First-principles data

gas-phase protolysis of Ir(cod)Cp by CH3OH to Ir(CH3O)(cod) + C5H6, cod: 1,5-cyclooctadiene; r2SCAN-D4//ωB97X-D3(BJ) (remark: the same calculation in ωB97M-V missed its lab check on activation energies; the saddle lies below the separated products); enthalpy of activation at 298 K (singlet pathway, from separated reactants) 73.4 kJ mol⁻¹